Simulation summary

| Crystal | System | Functional | Remark | net Ru gain per ALD cycle at a substrate temperature of 100 °C [atoms/nm²] | net Ru gain per ALD cycle at a substrate temperature of 300 °C [atoms/nm²] |
|---|---|---|---|---|---|
| thermal ALD of ruthenium films on Ru(0001) from RuH2(PF3)4, with NH3 as the second reactant | doses: 10 Pa for 2 s then 100 Pa for 10 s, with 5 s purges | a mean-field microkinetic model on r2SCAN+rVV10//rev-vdW-DF2 (worse than guessing on published processes) | this model missed its lab check; unlimited, CVD-like growth from an endless supply of gas | 0.31 | 0.45 |